Q: What does ωB97M-V/SMD//B3LYP-D4 give for Al–N bond rupture by aqueous OH⁻ attack on the [Al(OH)3–NH2]⁻ cluster used to model AlN in alkali (3 additional explicit water molecules, 1 M etchant, hydrolysis) (remark: this method missed its lab check; continuum solvation is poor at so high a charge; the metal has fewer neighbors than in many solids, so may react far more easily than its film; the metal may hold too few waters; ωB97M-V's barriers on metals are below measured ones)?
A: The effective activation Gibbs energy at 25 °C (maximum rise above the lowest preceding minimum, reactants included) is 6.4 kJ mol⁻¹ and the log₁₀(k_TST/s⁻¹) per bond (25 °C, [etchant] = 1 M) is 11.7.

Task: estimate the DFT-PBEsol result for polar orthorhombic ZrO2 with Ti substituting for 9.38% of the cations (zero external stress, one Zr29Ti3O64 SQS supercell, one domain, index 1 for the long axis and 3 for the polar axis, pointing along P relative to fluorite) (remark: not checked against measurements).
Answer: elastic stiffness constant C44 73 GPa, elastic stiffness constant C55 66 GPa and elastic stiffness constant C66 109 GPa

Task: estimate the LAK with a full core hole on r2SCAN geometries result for an O atom (neighbours Ga at 1.80 Å (which has 4 O), Zn at 1.99 Å (4 O), In at 2.17 Å (5 O)) in InGaZnO4 in a low-density amorphous state at 5.53 g/cm³ (sample 4, generated by quenching, no defect introduced, smeared by 1 eV, energy axis anchored to the peak position measured for ZnO) (remark: not checked against measurements; a learned potential made the glass).
Answer: σ_peak (O K-edge absorption, 1st of 3 peaks) 0.79 Mb, σ_peak (O K-edge, 2nd of 3 peaks) 0.70 Mb and O K-edge absorption cross section at the 3rd of 3 peaks 0.76 Mb

Task: estimate the HSE06 ΔSCF on r2SCAN geometries result for copper on the aluminum site (Cu(Al)) in α-Al2O3 (charge -2, atom: Al with 6 O at 1.86 to 1.96 Å, 3.0 Å from the defect) (remark: such values missed their lab check, which had only other elements).
Answer: ΔE_B(Al 2p) relative to the perfect crystal -1.28 eV

Task: estimate the transition-state theory on rev-vdW-DF2//r2SCAN+rVV10 result for the reaction MoO2Cl2 → MoOCl2* + O* at a full inhibitor layer of methanethiol (bound by MeSH → CH3S* + ½ H2; 7.8 per nm²) on clean (110) facet of Mo (1.54 nm² supercell, gas pressure 10 Pa) (remark: not checked against measurements; from a constrained structure, not a true saddle; the adsorbed precursor is ionized, so this holds only at about one per cell; the product can fall back, so it assumes a further step that takes 1 s; the top may be a constrained point on the way into the layer; with estimated vibrations).
Answer: log10 of net reaction events per site per second at 250 °C, disregarding competing reactions -3.0, log10 of net reaction events per site per second at 400 °C, disregarding competing reactions -5.5 and log10 of net reaction events per site per second at 550 °C, disregarding competing reactions -7.1

Q: What does binary-encounter-Bethe (BEB) theory on Hartree-Fock orbitals with an ωB97M-V threshold give for gaseous WF(OH) (name: fluoro(hydroxo)tungsten) (remark: not checked against measurements; Hartree-Fock's electronic state may differ from DFT's; a ground state's spin is unsure)?
A: The total electron impact ionisation cross-section at 50 eV is 6.98 Å², the total electron impact ionisation cross-section at 70 eV is 7.47 Å², the total electron impact ionisation cross-section at 100 eV is 7.45 Å², the total electron impact ionisation cross-section at 200 eV is 6.23 Å², the total electron impact ionisation cross-section at 500 eV is 3.85 Å² and the total electron impact ionisation cross-section at 1000 eV is 2.39 Å².

Task: estimate the PBEsol + Boltzmann transport with a constant mean free path result for C15 YIr2 [Fd-3m] (r2SCAN structure) (remark: not checked against measurements).
Answer: [ρ(B) − ρ(0)]/ρ(0) (orbital, B ⊥ J, mean of three axes, Bλ = 100 T nm) 4.8 %, [ρ(B) − ρ(0)]/ρ(0) (orbital, B ⊥ J, mean of three axes, Bλ = 1000 T nm) 94 %, three-axis-averaged longitudinal orbital magnetoresistance at Bλ = 100 T·nm 1.3 % and three-axis-averaged longitudinal orbital magnetoresistance at Bλ = 1000 T·nm 17 %

Task: estimate the HSE06 (partly with r2SCAN force constants) + T-matrix and Boltzmann transport result for sodium on the hafnium site (Na(Hf)) in baddeleyite-type HfO2 (direction-averaged, q = -3, n_def = 1e20 cm⁻³, carrier-phonon scattering not included) (remark: the same calculation in r2SCAN missed its lab check on dopants that give free carriers; the defect's scattering is probably a little low; the host's anharmonic force constants fit less well than usual).
Answer: lattice thermal conductivity at 300 K with a boundary scattering length of 20 nm 4.53 W/(m·K), lattice thermal conductivity at 300 K with a boundary scattering length of 100 nm 6.69 W/(m·K) and lattice thermal conductivity at 300 K with a boundary scattering length of 1000 nm 9.20 W/(m·K)

Q: What does HSE06 on r2SCAN+rVV10 geometries give for layered hexagonal (held flat) GaN with Sc on 33.3% of the cation sites (clamped to the wurtzite phase's (0001) plane at +2% biaxial strain, one quasi-random Ga32Sc16N48 cell) (remark: not checked against measurements)?
A: The highest occupied eigenvalue with the wurtzite film's set to zero (anion alignment) is 0.69 eV and the energy of the lowest unoccupied state measured from the wurtzite film's, with the anions as the common reference is 0.32 eV.

Q: What does HSE06 + transition-state theory with a kT/h prefactor give for a near-interface N dangling bond back-bonded to two Si for Si4O5N2 on Si(001) (4.6 Å into the amorphous Si4O5N2 from interface 2, total charge 0, reaction: N• + H2 → N-H + H) (remark: one path at one site in one model; not checked against measurements)?
A: The base-10 logarithm of the reverse rate constant (s⁻¹) including zero-point energy at 125 °C is 3.4 and the base-10 logarithm of the reverse rate constant (s⁻¹) including zero-point energy at 400 °C is 7.5.

Q: What does LAK on r2SCAN geometries give for a Ga atom (bonded to 4 O; 3.55 Å from the defect) at an O vacancy holding one H (charge +1; as H on metal; the missing O was bonded to 1 In, 1 Ga and 2 Zn; nearest metals In at 2.0 Å, Zn at 2.3 Å, Zn at 2.4 Å, Ga at 2.7 Å and Zn at 3.5 Å) in amorphous In-Ga-Zn oxide (In:Ga:Zn = 1:1:2) (remark: such values missed their lab check; a learned potential made the glass; includes a lasting rearrangement of the glass)?
A: The C_Q(⁷¹Ga) is 12.0 MHz.

Task: estimate the DFT (r2SCAN) result for the Σ11 (441)/(-2-25)[1-10] asymmetric tilt grain boundary in rock-salt MgO (remark: from thin grains and few k-points, so it can be tenths of an eV off; the two grains' band edges are offset, which narrows the gap).
Answer: highest filled level measured from the bulk valence band maximum 0.41 eV and lowest empty level referenced to the bulk CBM -1.47 eV